{"compound": "Ba2MoO4", "space_group": "I4/mmm, No. 139", "method": "DFT-HSE06", "crystal density [g/cm3]": 6.63, "energy relative to competing phases [meV/atom]": 1}
{"compound": "Sc2Ge", "space_group": "Pnma, No. 62", "method": "r2SCAN+rVV10", "crystal density [g/cm3]": 4.52, "energy relative to competing phases [meV/atom]": 80, "E_coh [eV atom⁻¹]": 4.92, "density of states at the Fermi level [per eV per atom]": 0.45}
{"compound": "SrCa(O2)2", "space_group": "C2", "method": "DD-RSH-CAM with spin-orbit coupling", "theoretical DD-RSH-CAM minimum direct gap minus fundamental gap [eV]": 0.54}
{"compound": "(SeBrF5)(SeF6)11", "space_group": "P1, No. 1", "method": "optB86b-vdW", "enthalpy of formation [eV atom⁻¹]": -1.6}
{"compound": "TbAgAl2", "space_group": "Cmcm, No. 63", "method": "DFT-r2SCAN", "remark": "4f moments left out", "net spin moment [μ_B/atom]": 0.0}
{"compound": "PbFCl-type zirconium oxysulfide", "experimental value": "ZrOS (cubic, P213): density = 4.87 g/cm³", "method": "DFT-r2SCAN", "crystal density [g/cm3]": 5.60, "energy relative to competing phases [meV/atom]": 29, "E_coh [eV atom⁻¹]": 6.58}
{"compound": "YCuW2O8", "space_group": "P2/c", "method": "HSEsol", "enthalpy of formation [eV atom⁻¹]": -2.4}
{"compound": "TaRu3", "space_group": "Pm-3m, No. 221", "system": "(111) facet, sites: 2", "method": "the study of adsorption in the RPA (on RPBE's orbitals and structures)", "RPA energy of atop CO relative to its most stable non-atop site [eV]": 0.11}
{"compound": "Ti3Mo3B4", "space_group": "Amm2", "method": "DFT-r2SCAN", "enthalpy of formation [eV atom⁻¹]": -0.7}
{"compound": "Ba5Bi2O2", "space_group": "Pnma", "method": "DFT-r2SCAN", "enthalpy of formation [eV atom⁻¹]": -1.9}
{"compound": "CuGeAsSe", "space_group": "Pca21", "system": "carriers: holes", "method": "HSE06 with spin-orbit coupling where it matters, averaged at 300 K, over all directions", "⟨mh*⟩ (HSE06) [m_e]": 0.42}
{"compound": "Sc4Pd2In5", "space_group": "P2/m, No. 10", "method": "DFT-r2SCAN", "crystal density [g/cm3]": 6.84, "energy relative to competing phases [meV/atom]": 32, "E_coh [eV atom⁻¹]": 3.96, "density of states at the Fermi level [per eV per atom]": 0.58}
{"compound": "FeTiSbO6", "space_group": "P4_2nm, No. 102", "method": "r2SCAN+U", "enthalpy of formation [eV atom⁻¹]": -2.2}
{"compound": "tin monosulfide", "space_group": "P2_1/m, No. 11", "method": "r2SCAN+rVV10", "net spin moment [μ_B/atom]": 0.0}
{"compound": "antiperovskite Ti3InC", "system": "(100) facet", "method": "DFT-r2SCAN", "Ead of H using r²SCAN [eV]": -0.901}
{"compound": "ordered BeTe0.6Se0.4", "space_group": "I-4m2, No. 119", "method": "r2SCAN+rVV10", "effective static dielectric constant seen by a point charge": 8.1}